When the reaction O-Sn(NMe2)3* + H2S → O-Sn(NMe2)2(SH)* + HNMe2 (co-reactant's ligand exchange; following O-H* + Sn(NMe2)4 → O-Sn(NMe2)3* + HNMe2; the grafted Sn is bonded to one O of the surface) on α-cristobalite SiO₂(101) with a single-silanol surface concentration of 4.9 × 10¹⁴ cm⁻² (slab area 1.63 nm² per cell) is calculated with HSE06-D3(BJ)//r²SCAN+rVV10 (remark: not checked against measurements), the E_ads before reaction (negative = bound) is -0.57 eV, the ΔE_rxn (separated reactants → separated products) is -0.72 eV, the pre-desorption reaction energy E_rxn (vs. separated reactants) is -0.74 eV and the energy change on desorption of the product molecule (adsorbed → gas) is 0.02 eV.